First-principles data

Cs₃TcF₇ (space group P4/mbm) by DFT-r2SCAN => site-averaged Tc spin moment (incl. induced contributions) 3 Bohr magnetons
MgPt2Al5 (space group Immm) by DFT-r2SCAN => plasma frequency 5.34 eV, √⟨v_F²⟩ 7.61 ×10⁵ m/s, resistivity–mean free path product (ρλ) 14.0 ×10⁻¹⁶ Ω m², lowest free-carrier plasma energy 4.72 eV, ħω_p (max) 6.33 eV, ρλ product along the best axis 10.3 ×10⁻¹⁶ Ω m²
FeCoGa₂ (space group P4/mmm) by DFT-r2SCAN => density of states at the Fermi level 0.34 per eV per atom
RbInMo2O8 (space group P-3m1) by DFT-r2SCAN => mean atoms-in-molecules (AIM) charge on Rb 0.90 e, mean atoms-in-molecules (AIM) charge on In 2.13 e, mean atoms-in-molecules (AIM) charge on Mo 2.74 e, mean atoms-in-molecules (AIM) charge on O -1.06 e
Sr₂TiGeO₆ (space group Fm3̄m) by DFT-r2SCAN => band gap pressure coefficient 19.6 meV/GPa, calculated bandgap volume deformation potential α_V -3.80 eV, calculated slope of the minimum direct gap vs. ln(V/V_0) -3.80 eV, bulk modulus −V(∂P/∂V) 194 GPa
Ba₃TeS₂ (space group P3̄m1) by r²SCAN+rVV10 => m_e* (DOS) 1.1 m_e, electron effective density of states (Nc) at room temperature 2.7e+19 per cm³, E_CB2 − E_CB1 1.35 eV, effective mass (holes) 1.3 m_e, effective hole mass for density of states calculations 2.1 m_e, effective density of states in the valence band at room temperature 7.7e+19 per cm³
YAgGa2 (space group Pnma) by DFT-r2SCAN => mean Y Bader volume 16.1 Å^3, mean Ag Bader volume 21.6 Å^3, mean Ga Bader volume 19.4 Å^3
Mg₃₀ZnFeO₃₂ (space group P4/mmm) by DFT-HSE06 => size of the largest magnetic moment inside any iron atomic sphere 3.43 Bohr magnetons
BaNb2Xe5F22 (space group Fmmm) by DFT-r2SCAN => m_e* (DOS) 1.5 m_e, electron effective density of states (Nc) at room temperature 4.6e+19 per cm³, E_CB2 − E_CB1 0.25 eV, effective mass (holes) 4.4 m_e, effective hole mass for density of states calculations 5.1 m_e, effective density of states in the valence band at room temperature 2.9e+20 per cm³
K₆Po₂O (space group P3̄m1) by r²SCAN+rVV10 => volume 33 Å³ per atom
Tl2Ni2TeO6 (space group C2/m) by r²SCAN+U => heat of formation -1.1 eV per atom
Zn2Ga8Sn (space group Cmmm) by DFT-r2SCAN => distance between nearest gallium atoms 2.57 angstrom, shortest Zn–Ga bond length 2.61 angstrom, shortest Ga–Sn bond length 2.95 angstrom